zinc blende SiC, Fe atom occupying a Si lattice site, charge +2, 2 unpaired electrons, no free-carrier scattering, 1e20 defects/cm³
functional: r²SCAN + T-matrix and Boltzmann transport
remark: this method missed its lab check on dopants that give free carriers; the defect's scattering is probably a little low; leaves out scattering by the defect's spin or reorientation; may not be converged in the phonon mesh
lattice thermal conductivity at 300 K with defect scattering from force-constant changes only: 347 W/mK

ZnInGaO$_{4}$ in R3m, #160, Gd atom occupying a Ga lattice site, ordered model, neutral, 1e20 defects/cm³, averaged over directions
functional: HSE06 (partly with r²SCAN force constants) + T-matrix and Boltzmann transport
remark: the same calculation in r2SCAN missed its lab check; the real, disordered material conducts heat much less well
k$_{L}$ (T = 300 K, boundary scattering length 20 nm): 5.05 W/mK
k$_{L}$ (T = 300 K, boundary scattering length 100 nm): 8.39 W/mK
k$_{L}$ (T = 300 K, boundary scattering length 1000 nm): 13.7 W/mK

AlN, W atom occupying an Al lattice site, charge +2, 1 unpaired electron, no free-carrier scattering, 1e20 defects/cm³, averaged over directions
functional: PBEsol (partly with r²SCAN force constants) + T-matrix and Boltzmann transport
remark: the same calculation in r2SCAN missed its lab check on dopants that give free carriers; leaves out scattering by the defect's spin or reorientation; from a small supercell, whose images affect the defect strongly; the force constants are rough; sensitive to a small gap between the defect's levels
lattice thermal conductivity at 300 K with defect scattering from the mass difference only: 112 W/mK